Calculated properties

HSE06 with spin–orbit coupling run on ZnxCd1−xSe (x = 0.6875)–Zn0.5625Cd0.1875Mg0.25S0.3125Se0.6875 heterointerface, (001) orientation, at the in-plane lattice constant of Zn0.75Cd0.25Se finished: CBO (second layer − the first layer) = 0.242 eV, VBO (first layer − the second layer) = 0.324 eV, calculated band gap E_g of the first layer = 1.91 eV, calculated band gap E_g of the second layer = 2.47 eV
a dielectric-dependent hybrid with spin–orbit coupling run on β-(AlxGa1−x)2O3 (x = 0.125)–β-AlxIn1−xGaO3 (x = 0.75) heterointerface, (001) orientation, at the in-plane lattice constant of β-Ga2O3 finished: CBO (second layer − the first layer) = 0.255 eV, calculated band gap E_g of the first layer = 5.23 eV, calculated band gap E_g of the second layer = 5.50 eV